Computed values

a Cs<sub>2</sub>TeO<sub>2</sub>F<sub>4</sub>(010) slab (C2/m, #12) (9.4 Å slab) was studied in PBEsol, where its electron affinity equals 3.26 eV.